{"formula": "rhombohedral Sb2Te3", "sg": "R-3m", "case": "substitutional nickel on the antimony site (NiSb)", "xc": "r²SCAN+rVV10", "Ni–Te nearest-neighbour bond length for charge -1 [angstrom]": 2.71, "off-center distance of the Ni dopant, charge state -1 [angstrom]": 0.23, "Ni–Sb nearest-neighbour bond length for charge -3 [angstrom]": 2.53, "off-center distance of the Ni dopant, charge state -3 [angstrom]": 2.59}
{"formula": "β-Ga2O3", "sg": "C2/m", "case": "substitutional strontium on the gallium site (SrGa), 6-coordinate Ga site, mean Ga–O bond length 2.00 Å, spin-only moments 1 μB (charge +2) and 2 μB (charge +1)", "xc": "HISS", "remark": "the same atoms are lower as another defect; the spin is unsure; may be a broken-symmetry spin state; the host also self-traps holes; such values missed their lab check", "vertical optical ionization energy, hole to the valence band, initial charge state +2 [eV]": 2.14}
{"formula": "short-circuited VN(111)/Pca2_1-HfO2(001)/VN(111) heterostructure with each electrode terminated by its N plane", "case": "8-cation-layer film, NaCl-type VN coherently strained to it, single domain, atomically abrupt interfaces, cubic fluorite as the polarization reference", "xc": "PBEsol on r²SCAN+rVV10 geometries", "remark": "the same calculation in HSE06 missed its lab check; an electrode reconstructed", "p-type SBH (polarization into the interface) [eV]": 0.48}
{"formula": "zinc-blende SiGe", "case": "zinc interstitial (Zn(i)), an ordered alloy, charge +1, spin 1/2, about Td symmetry, nucleus: Ge with 4 Si at 2.40 to 2.41 Å, 4.9 Å from the atom with the most spin, mean of 4 alike", "xc": "HSE06 hybrid DFT", "site spin magnetisation (Voronoi-cell integration) [electrons]": 0.040, "s-projected spin magnetization within the atom's PAW sphere [electrons]": 0.008, "p-orbital spin population in the atom's PAW sphere [electrons]": 0.020}
{"formula": "monoclinic HfO2", "sg": "P21/c", "case": "titanium–zirconium complex (TiHf–ZrHf), charge -1, spin 1/2, about C1 symmetry, nucleus: Zr with 7 O at 2.03 to 2.29 Å, part of the defect, 3.85 Å from the atom with the most spin", "xc": "r²SCAN on HSE06 geometries", "remark": "hardly checked against measurements for such a metal; the isotropic part lacks core polarization; in a test radical the isotropic part was over 25% off the all-electron value", "b(⁹¹Zr) (axial hf coupling, A∥ = a + 2b) [MHz]": -0.29}
{"formula": "a-InGaZnO4 model prepared by cooling at 3 K/ps", "case": "O atom (of a hydroxyl; neighbours Ga at 1.94 Å (which has 5 O), In at 2.29 Å (6 O), In at 2.62 Å (6 O); H at 0.972 Å; 0.97 Å from the defect) at interstitial H (charge +1; as a hydroxyl; nearest metals Ga at 2.5 Å, In at 2.7 Å, Ga at 2.9 Å, In at 3.1 Å and Zn at 3.1 Å), smeared by 1 eV, energy axis anchored to the peak position measured for ZnO", "xc": "r²SCAN with half a core hole", "remark": "such values missed their lab check; a learned potential made the glass", "X-ray absorption onset E_onset at the O K edge (0.25 Mb criterion) [eV]": 533.90, "normalized first moment of the O K-edge XAS spectrum over 528–548 eV [eV]": 539.74, "O K-edge XANES peak energy (peak 1 of 2) [eV]": 535.7, "absorption peak position E_peak at the O K edge (peak 2 of 2) [eV]": 539.4}
{"formula": "OCFO* → CFO* + O* on Cu(111)", "xc": "r²SCAN+rVV10//rev-vdW-DF2", "remark": "not checked against measurements", "reaction energy for separately adsorbed reactants and products [eV]": 1.20}
{"formula": "decomposition of surface-bound NH3 to surface-bound NH2 and H on Ir(111) with 9.7 coadsorbed O atoms per nm²", "case": "A = 1.03 nm²", "xc": "harmonic transition-state theory on RPBE//rev-vdW-DF2", "remark": "the layer rearranges into a higher form than its reference, and a lower one may exist; the barrier may be too high, as the path starts above the reactants' lowest state; the search may have missed a lower arrangement of the layer", "log₁₀ of the forward rate constant kf (s⁻¹) at 200 °C": -6.1, "log₁₀ of the forward rate constant kf (s⁻¹) at 300 °C": -2.8, "log₁₀ of the forward rate constant kf (s⁻¹) at 400 °C": -0.4, "log10 of the reverse reaction rate per site in s⁻¹ at unit coverages and 300 °C": 11.3}
{"formula": "hydroxylated α-Al2O3(0001), with 15.3 bridging OH per nm²", "case": "band of the antisymmetric Mo-F stretch of F bonded to Mo (mixed with the Mo-O stretch of OH bonded to Mo; the higher in wavenumber of 2 such; one mode per cell) at the reacting site after the step O-MoF5* + H2O → O-MoF4(OH)* + HF (earlier: MoF6 binds at O-H and loses F as HF), 1.4 nm² cell", "xc": "GGA-PBEsol", "remark": "the product may have lower forms", "⟨d⟩ of the stretching bonds [angstrom]": 1.878}
{"formula": "gaseous BMe2(iPr)", "case": "name: isopropyldimethylborane", "xc": "G0W0@ωB97X-D3(BJ)//ωB97X-D3(BJ)", "negative of the energy of occupied level 1 relative to vacuum, counted from the highest, degenerate levels grouped [eV]": 10.3, "negative of the energy of occupied level 2 relative to vacuum, counted from the highest, degenerate levels grouped [eV]": 11.0, "negative of the energy of occupied level 3 relative to vacuum, counted from the highest, degenerate levels grouped [eV]": 12.2, "negative of the energy of occupied level 4 relative to vacuum, counted from the highest, degenerate levels grouped [eV]": 13.4, "negative of the energy of occupied level 5 relative to vacuum, counted from the highest, degenerate levels grouped [eV]": 13.7, "negative of the energy of occupied level 6 relative to vacuum, counted from the highest, degenerate levels grouped [eV]": 14.0}
{"formula": "Si–Ge bond oxidation in SiH2(GeH3)-GeH3 (SiGe cluster model) by aqueous H2O2", "case": "oxidation in a single elementary step, 1 molar etchant, 4 more waters included explicitly", "xc": "r²SCAN-D4/SMD//B3LYP-D4", "remark": "this method missed its lab check; ωB97M-V's barriers for Ge and SiGe are far above those from measured etch rates", "Δ‡G at 25 °C (greatest increase from the reactants or any preceding local minimum) [kJ/mol]": 82.4, "decadic logarithm of the Eyring–Polanyi rate per bond in s⁻¹ at 25 °C with etchant at 1 mol dm⁻³": -1.6}
{"formula": "amorphous Ga-Zn oxide (Ga:Zn = 5:1)", "case": "O atom (bonded to 1 Ga and 2 Zn; 2.89 Å from the defect) at an O vacancy holding two H (charge 0; as two H on metals; the missing O was bonded to 3 Ga; nearest metals Ga at 1.7 Å, Ga at 1.9 Å, Ga at 2.0 Å, Ga at 3.2 Å and Zn at 3.2 Å)", "xc": "LAK on r²SCAN geometries", "remark": "such values missed their lab check; a learned potential made the glass; includes a lasting rearrangement of the glass", "¹⁷O quadrupole coupling constant (C_Q) [MHz]": 4.42}
{"formula": "amorphous Nb2O5", "case": "reaction Nb-O + NH3 → Nb-NH2 + H-O of one molecule with one Nb-O bond, at one 3.39 Å bond picked for a low transition state, with the attacked Nb bonded to 5 O, and the leaving O to 2 Nb at angles of 113° and 134° to the bond", "xc": "PBE0-D3(BJ) on r²SCAN+rVV10 geometries", "remark": "barely checked against measurements; a learned potential made the glass; other bonds change too; probably about 0.2 eV too low, to judge by coupled cluster on molecules; the search is unsure in glasses with a metal; includes the molecule's move from another atom, where it may react more easily; the attacked bond doesn't fully break", "activation energy relative to the molecule's lowest-energy state next to the bond [eV]": 0.99}
{"formula": "H interstitial near the Al2O3–Si(001) interface", "case": "0.8 Å into the Si from interface 1, the upper (001) face of Si against Al2O3, bonded to 1 O at charge +1, bonded to 1 Si at charge -1", "xc": "TASK", "remark": "one site in one model; its rebonding leaves an atom further out short of a bond; its depth differs with its charge; the same calculation in HSE06 missed its lab check", "effective Hubbard correlation energy U of the defect at charge 0 [eV]": -1.00}
{"formula": "WC", "sg": "P-6m2", "case": "WC-type phase, hydrostatically compressed to 8 GPa, then stretched along [2-1-10], other stresses kept at their preload values, stress and strain measured from the preloaded state", "xc": "RPBE", "σ_true at 1% tensile strain [GPa]": 6.01, "σ_true at 2.5% tensile strain [GPa]": 14.3, "σ_true at 5% tensile strain [GPa]": 26.4, "σ_true at 7.5% tensile strain [GPa]": 36.8, "σ_true at 10% tensile strain [GPa]": 45.5, "σ_true at 12.5% tensile strain [GPa]": 52.2}
{"formula": "gaseous Al(CH3CH(CH3)O)(OH)2", "xc": "ωB97X-D3(BJ)", "permanent electric dipole moment (μ) [D]": 0.33}